Computed values

Calculations on a Si dangling bond (backed by three C) near the interface of SiO2 on 4H-SiC(11-20) (0.8 Å into the 4H-SiC from interface 1, total charge +1, reaction: Si-H + H on an anion → bare Si + H2) with HSE06 (remark: one path at one site in one model; the H2 is bound to the site; this method missed its lab check) yield an EIS relative to neutral dangling bond + H₂(g) + hole at 4H-SiC VBM of -2.64 eV, a saddle-point energy relative to the isolated neutral dangling bond, a gas-phase H₂ molecule and a hole at the top of the 4H-SiC valence band of -1.70 eV and a final state energy measured from neutral dangling bond, gas H₂ and a valence-edge hole in 4H-SiC of -1.80 eV.

Calculations on In_i in amorphous Ru₅₀Zr₅₀ (relaxed from the largest voids, mean over sites) with PBEsol on r²SCAN geometries (remark: not checked against measurements; a learned potential made the glass; a lower path may be missing; some hops end in hardly any well) yield an E_sol at the saddle point of the easiest hop, referenced to bulk In of 1.71 eV.

Calculations on hydrolytic cleavage of the B–N bond of the BN cluster B(NH₂)(OH)-NHB(NH₂)₂ in aqueous solution (3 further explicit waters, in pure water, associative path) with DLPNO-CCSD(T)/CBS//B3LYP-D4 plus ωB97M-V/SMD solvation (remark: this method missed its lab check; in ωB97M-V/SMD it lies below a neighboring minimum, so is no barrier from that side) yield a first transition-state free energy referenced to the reactants at infinite separation (boron–oxygen bond formation, 25 °C) of 83.6 kJ mol⁻¹ and a ΔG(separated reactants → H-transfer TS3) at 25 °C of 37.8 kJ mol⁻¹.

Calculations on a short-circuited Cr(001)/PbZr₀.₅Ti₀.₅O₃(001)/Cr(001) capacitor with a tetragonal P4mm film (17 cation planes thick, ending in (Zr,Ti)O2, ordered alloy, bcc Cr strained to fit the film, abrupt single-domain model) with PBEsol on r²SCAN+rVV10 geometries (remark: the same calculation in r2SCAN+rVV10 missed its lab check; carriers spilled into the film in r2SCAN+rVV10, so barriers and fields reflect a pinned band edge, not the interface; includes any change in the interface's bonding) yield an n-type Schottky barrier for P away from the electrode relative to P toward it of 0.57 eV.

Calculations on the reaction Ti(CH3CH(CH3)O)2* + H* → Ti(CH3CH(CH3)O)* + CH3CH(CH3)OH* on Si/Ti-terminated Ti5Si3(0001) with r²SCAN+rVV10//rev-vdW-DF2 (remark: the same calculation in rev-vdW-DF2 missed its lab check; run without spin, with rev-vdW-DF2's change with spin added; the program warned about an electronic state) yield a reaction barrier referenced to the separately adsorbed reactants of 3.37 eV.

Calculations on an Al atom (in C2H5Al; bonded to C, and to 3 O of the surface) of the adsorbed product of the step O-H* + O-AlEt2* → (O)2AlEt* + C2H6 (earlier: AlEt3 monomer binds at O-H and loses Et as C2H6) on α-Al₂O₃ (0001) (hydroxylated, bridging OH: 15.3 nm⁻²) (coverage 0.73 per nm²) with PBEsol ΔSCF on r²SCAN+rVV10 geometries (remark: its lab check passed, but had no case like this; the product may have lower forms) yield a ΔEB(Al 2p3/2) relative to the substrate line of -0.26 eV.

With optB88-vdW//rev-vdW-DF2, we obtain for CH3CH2OH adsorbed on Ir(111) precovered with 2.5 Me-amd per nm² (1.61 nm² cell, Me-amd: N,N'-dimethylacetamidinate) (remark: the same calculation in rev-vdW-DF2 missed its lab check on clean surfaces) a ΔE_ads (negative for stable adsorption) of -0.95 eV.

With PBE0-D3(BJ)/SMD//B3LYP-D4, we obtain for F⁻-induced Si–N bond scission in Si(NH₂)₂(OH)-NHSiH₃ (a cluster representing silicon nitride) in water (4 further explicit waters, etchant at 1 mol/L, associative path) (remark: this method missed its lab check; ωB97M-V's Si-N barriers are far below those from measured etch rates) a maximum Gibbs energy rise from the reactants or any minimum to a later transition state at 25 °C of 55.4 kJ mol⁻¹ and a log10 of the Eyring rate constant per bond (s⁻¹) at 25 °C and 1 M etchant of 3.1.